Simulation summary

Q: What does binary-encounter-Bethe (BEB) theory on Hartree-Fock orbitals with an ωB97M-V threshold give for gaseous Ti(OMe)3 (name: trimethoxotitanium) (remark: not checked against measurements; Hartree-Fock's electronic state may differ from DFT's)?
A: The total electron-impact ionization cross section at 50 eV is 14.6 Å², the total electron-impact ionization cross section at 70 eV is 16.1 Å², the total electron-impact ionization cross section at 100 eV is 16.2 Å², the total electron-impact ionization cross section at 200 eV is 13.5 Å², the total electron-impact ionization cross section at 500 eV is 8.28 Å² and the total electron-impact ionization cross section at 1000 eV is 5.11 Å².

Task: estimate the transition-state theory on rev-vdW-DF2//r2SCAN+rVV10 result for the etch step (*O)SiF3 + HCl(g) + H2O(g) → *OH + H2O(g) + SiClF3(g) (HCl breaking the last Si-O back bond, with H2O as the proton's relay; once the site has reacted with 1 HF) on α-quartz SiO2(0001) with 9.7 geminal silanols per nm² (1.44 nm² cell) (remark: r2SCAN+rVV10 missed its lab check on barriers; a proton is already shared or passed in the adsorbed state; the products lie above the transition state).
Answer: log10 of the rate constant of crossing the barrier in s⁻¹ (from the adsorbed state, 25 °C) -11.0, log10 of the rate constant of crossing the barrier in s⁻¹ (from the adsorbed state, 250 °C) -1.5 and log10 of the rate constant of crossing the barrier in s⁻¹ (from the adsorbed state, 600 °C) 3.6

Q: What does DD-PBE0 give for N on O's site in amorphous In-Ga-Zn oxide (In:Ga:Zn = 1:3:2) (at an O site originally bonded to Ga at 1.84 Å, Ga at 1.85 Å, Zn at 1.99 Å) (remark: a learned potential made the glass; not checked against measurements, and a related check on crystals missed; a single hole may be bound too weakly; one site in one model)?
A: The transition level below conduction band (+1/0) is 1.70 eV, the transition level below conduction band (0/-1) is 1.36 eV, the transition level above valence band (+1/0) is 2.28 eV and the transition level above valence band (0/-1) is 2.62 eV.

Task: estimate the vdW-DF2 result for Hf(OiPr)4 adsorbed on TiN(111), with a full layer of NH in the places of the next N (adsorbed without dissociation, 0.68/nm²) (remark: not checked against measurements; an idealized termination; counts from the monomer, though the vapour can be largely dimers).
Answer: adsorption energy (negative if bound) -0.68 eV

Q: What does HSE06 on r2SCAN+rVV10 geometries give for polar orthorhombic (space group No. 29) ZrO2 co-substituted with La (6.25% of cation sites) and Ti (3.12% of cation sites) plus compensating O-site vacancies (1.56% of O sites) (cell relaxed to zero stress, single Zr29La2TiO63 SQS, lowest-energy polarization inversion path found with no imposed uniformity, 32 f.u.) (remark: not checked against measurements)?
A: The switching barrier is 10.2 meV per formula unit.

Q: What does r2SCAN+rVV10 give for a ferroelectric Pca2_1 Hf0.5Zr0.5O2(001) film sandwiched between Mo(110) electrodes under short-circuit conditions (8 cation planes thick, ordered alloy, bcc Mo strained to fit the film, abrupt single-domain model, polarization counted from cubic fluorite, polarized from bottom to top, with one O vacancy between cation planes 2 and 3 from the bottom, on a site that is fourfold in the bulk, one per 79 Å², neutral cell, planes counted from the interface that the polarization points away from) (remark: not checked against measurements)?
A: The defect-induced band shift relative to the Fermi level in cation plane 7 is 0.01 eV and the defect-induced band shift relative to the Fermi level in cation plane 8 is 0.00 eV.

Task: estimate the HSE06 result for O on P's site in zinc-blende GaP (space group F-43m) (charge -1) (remark: from a small supercell, whose images affect the defect strongly).
Answer: on-site force constant of O (in any direction) 2.5 eV/Å²

Q: What does r2SCAN+rVV10 give for the reaction Zn* + 2 F* + C2H6(g) → Zn vacancy + ZnF(C2H5)(g) + HF(g) at a top Zn atom (originally bonded to 4 F and 1 O) on F-terminated wurtzite ZnO(10-10) with 11.9 F/nm² (in-plane supercell area: 1.34 nm2) (remark: this method missed its lab check on which materials etch; the surface is metastable, as it has a lower form)?
A: The overall reaction energy per atom removed is 3.48 eV.

Q: What does r2SCAN give for Si3Ge (P-4m2) with Al on 1.56% of the Ge sites (1.9×10²⁰ cm⁻³) (ordered alloy, periodic array of neutral dopants, at the undoped r2SCAN lattice, no spin-orbit coupling) (remark: the same calculation in HSE06 missed its lab check)?
A: The calculated change in the band gap on doping (between the host-like band edges) is -0.022 eV.

Q: What does r2SCAN give for an O atom (bonded to 3 In and 1 Ga; 3.09 Å from the defect) at an O vacancy (charge 0; the missing O was bonded to 2 In and 2 Zn; nearest metals In at 1.7 Å, Zn at 2.1 Å, In at 2.2 Å, Zn at 2.6 Å and Ga at 3.2 Å) in a-InGaZnO (In:Ga:Zn = 3:1:1) (remark: not checked against measurements; a learned potential made the glass; with the core hole its sign may differ)?
A: The initial-state O 1s binding-energy shift (relative to its element's mean in the defect-free film) is 0.80 eV and the initial-state O 1s binding-energy shift (relative to the same atom without the defect) is 0.11 eV.

Q: What does HSE06 give for W on Ge's site in rutile GeO2 (space group P42/mnm) (in its lowest form at each charge) (remark: not checked against measurements)?
A: The relaxation volume (charge 0) is 7.1 Å³.

Task: estimate the harmonic transition-state theory on rev-vdW-DF2 result for SiF3N(CH3)2* dissociation to SiF2N(CH3)2* + F* on Si-terminated IrSi(011) (cell axes ordered b < a < c) (remark: this method missed its lab check on barriers; the saddle is mainly another motion than the bond's breaking).
Answer: log10 of the forward rate constant in s⁻¹ (200 °C) 10.5, log10 of the forward rate constant in s⁻¹ (300 °C) 10.7, log10 of the forward rate constant in s⁻¹ (400 °C) 10.9, log10 of the backward rate constant in s⁻¹ (300 °C, per site at unit coverages) -3.1 and log10 of the reaction probability per collision from the gas (300 °C) -0.1

Q: What does HISS give for the Va_O-Al_Ga complex in IGZO (space group P2/m) (cation-ordered model, O sublattice site surrounded by 2 Ga + 2 Zn at 1.99 Å on average, spin moment 1 μB at charge +1 and 0 μB at charge 0, higher-energy local minimum at charge +1) (remark: one charge is never the lowest (negative U); the pair isn't bound at some charges)?
A: The mass-weighted displacement ΔQ between the charge states (+1/0) is 5.05 amu^½ Å and the largest displacement of an atom between the charge states (+1/0) is 0.31 Å.

Q: What does PBEsol ΔSCF on r2SCAN+rVV10 geometries give for an O atom (bonded to H and C, and to Ir of the surface; donating an H bond to O) of intact adsorbed acetylacetone (enol) on 0.25 ML O(fcc)/Ir(111)-(2×2) (adsorbate coverage of 0.98 per nm²) (remark: not checked against measurements; a bond of the surface opens)?
A: The core-level O 1s binding-energy shift (relative to O bonded to H and C in gaseous Hacac, after adding the adsorbate-free surface's work function) is -1.38 eV.

Task: estimate the LDA result for perovskite-type SrTiO3 in which hafnium replaces 1 of the titanium atoms in 4 formula units ((001) film, 0% biaxial strain, space group P1, pseudocubic axes with a ≤ b, single domain, T = 0 K, constant strain) (remark: the same calculation in r2SCAN+rVV10 missed its lab check; for one orientation of the dopants; seems to include a switch that may be irreversible; the cell is polar, so this may be a frozen ferroelectric's response; its symmetry isn't settled; r2SCAN+rVV10 missed a lab check of how strain shifts anatase's soft mode; omits the quantum motion that keeps real SrTiO3 non-polar).
Answer: polarization induced by 1 MV/cm (normal to the film, in the softer sense) 28.71 μC/cm² and energy density stored at 1 MV/cm (normal to the film, in the softer sense) 3.40 J/cm³

Q: What does RPBE on r2SCAN geometries give for the recoil ejection of Cl from the surface of (100) silicon substrate, originally bare with buckled dimers in a p(2×2) pattern, that has taken up 13.5 × 10¹⁴ Cl atoms cm⁻² (outermost Cl coordinated to 1 Si of the surface, kicked straight out along the normal, lateral cell area 1.18 nm², 0 K) (remark: the same calculation in r2SCAN missed its lab check on differences between elements' cohesive energies)?
A: The frozen-atom removal energy (to take neutral Cl far away with every atom frozen) is 4.05 eV.